Calculated properties

According to r2SCAN+SOC, Ca3AuN [Pm-3m] (+1.2% uniaxial strain along [001]) has a mean density of states in a window of roughly ±0.2 eV centred on E_F of 0.404 states/eV per atom, a total energy per atom referenced to zero strain of 1.033 meV atom⁻¹ and a uniaxial stress (+ tensile, − compressive) of 1.225 GPa.
According to HSE06, HfWSi2C4 [P3m1] has a computed band gap E_g of 0.0 eV.
According to GW (G₀W₀@PBE), orthorhombic LaAlTa2O8 [#65] has a computed min. direct gap of 4.258 eV.
At the HSE06 level, tetragonal LiMn2GaO4 [#121] (remark: not the ground state) shows a magnetic moment of 1.2 μ_B/atom.
According to HSE06, antiperovskite Sc3InN (under uniaxial strain of -3% in the [111] direction) has a mean density of states in a window of roughly ±0.2 eV centred on E_F of 0.391 states/eV per atom, a total energy per atom referenced to zero strain of 11.65 meV atom⁻¹ and a uniaxial stress (+ tensile, − compressive) of -7.176 GPa.
According to mBEEF, SnGe3C2 [Cm] (remark: doubtful: it includes the strain energy of another functional's geometry) has a formation energy per atom of 0.6 eV atom⁻¹.
At the r2SCAN level, rhombohedral In2Al3AsBi4 [#160] shows a formation energy per atom of -0.1 eV atom⁻¹.
At the DD-r2SCANH level, tetragonal CuGaCl4 [#82] (biaxial ε_∥ = +1%, (001) plane) shows a computed min. direct gap of 5.648 eV.
At the HSE06 level, monoclinic Na2LaBiTe4 [#10] shows a computed band gap E_g of 1.8 eV.
At the r2SCAN level, orthorhombic Nb3Pb [#63] (remark: without LO-TO splitting) shows an ω_max(Γ) of 225 cm-1.
At the AM05 level, trigonal Mg2Hg2Se3Te [#156] (remark: doubtful: the gap is so narrow that the bands may be crossed or inverted) shows a computed band gap E_g of 0.0 eV.
At the LDA level, CdI2-type HfS2 (under uniaxial strain of +3.6% in the [1-100] direction) shows a computed band gap E_g of 0.9 eV. When unstrained HfS2 (P-3m1) is measured, the band gap is 1.9 eV.
At the LDA level, SnGeC6 [P3m1] shows a computed band gap E_g of 0.0 eV.
According to OFR2, cubic MnAu2Ga [#225] has a mean density of states in a window of roughly ±0.2 eV centred on E_F of 0.398 states/eV per atom, an average Fermi velocity of 8.241 10⁵ m/s, a near-E_F spin polarization of -22.97 % and a highest spin moment of any atom of 3.909 Bohr magnetons.
According to PBEsol, rhombohedral Y2Cu3Si [#166] has a volume of 16 Å³/atom.
At the HSE06+D3(BJ) level, La4TeSe3S2 [Pm] shows a Voigt–Reuss–Hill shear modulus of 14.95 GPa, a Hill Young's modulus E_H of 39.38 GPa, a maximum zone-centre vibrational frequency of the computational cell of 231.4 cm-1, a mixing energy relative to La2Te2S and La2Se2S in the R-3m structure of 3.885 meV atom⁻¹ and a Poisson's ratio (Hill) of 0.317.
According to r2SCAN, SnPb2S2I2 [C2/m] (remark: doubtful) has an average ε_∞ of 8.506 and a long-wavelength refractive index n_∞ averaged over polarisation directions of 2.917.
At the r2SCAN level, Ta3HfC4 [Pmmm] shows a mean density of states in a window of roughly ±0.2 eV centred on E_F of 0.300 states/eV per atom.
According to PBEsol, monoclinic Ca2Cu4Te3Se [#8] has a volume of 22 Å³/atom.
At the BEEF-vdW level, triclinic AlGaNP [#1] shows a volume of 16 Å³/atom.
At the HSEsol level, orthorhombic Ga3InAs2Sb2 [#25] shows a computed band gap E_g of 0.3 eV.
According to PET-OMat-S (machine-learned potential), α-YC2 (biaxial ε_∥ = -1%, (001) plane) (remark: without LO-TO splitting) has an ω_max(Γ) of 1635 cm-1.
According to r2SCAN-L, rhombohedral MgGeTe2 [#166] has a formation energy per atom of -0.4 eV atom⁻¹.
According to HSE06, tetragonal HfTiN2S [#107] ((001) in-plane biaxial strain of +1%, no out-of-plane cell relaxation) has a computed min. direct gap of 1.705 eV.
According to r2SCAN, rhombohedral LuInB2O6 [#148] (remark: without LO-TO splitting) has an ω_max(Γ) of 1227 cm-1.
According to HSE06, monoclinic K2CoF2Br2 [#12] ((001) in-plane biaxial strain of +2%, no out-of-plane cell relaxation) has a frequency of the lowest Γ-point optical mode (negative values denote imaginary frequencies) of 55.50 cm-1.
According to HSE06, rhombohedral Ti2CoAl3 [#166] has a C33 of 305.4 GPa, a C44 of 111.2 GPa, a Poisson's ratio (Hill) of 0.221, a polycrystalline longitudinal elastic wave velocity v_l of 7.868 km/s, a polycrystalline transverse sound velocity of 4.707 km/s and a Θ_D (elastic) of 636.2 K.
At the HSE06 level, orthorhombic PtPdAgIn [#47] (remark: without LO-TO splitting) shows an ω_max(Γ) of 187 cm-1.
At the PBEsol level, rhombohedral NaLaTe2 [#160] (remark: without LO-TO splitting) shows an ω_max(Γ) of 162 cm-1.
At the r2SCAN level, cubic MnSn4 [#229] shows a volume of 26 Å³/atom.
At the PET-OMat-S (machine-learned potential) level, rhombohedral Ba2Rh2Zn [#166] (biaxial ε_∥ = -2.4%, (0001) plane) shows a volume of 33 Å³/atom.
At the HSE06 level, tetragonal HfZrTa2Si2 [#107] shows a computed band gap E_g of 0.0 eV.